Computed values

Au2PRbSe4 in I222
functional: HSE06
E_form: -0.44 eV atom⁻¹

CMgTi3 in Pm-3m
functional: PBEsol
E_form: -0.37 eV atom⁻¹

B4P3Sb in Amm2
functional: r2SCAN
a: 3.331 angstrom
b: 6.683 angstrom
lattice parameter c: 9.470 angstrom
ρ_calc: 4.063 g/cc
mean NN distance: 1.991 angstrom
shortest bond length from Sb to its first coordination sphere: 2.149 angstrom

ordered HgAs1.5P0.5 in Pc
functional: HSE06
E_form: 0.00 eV atom⁻¹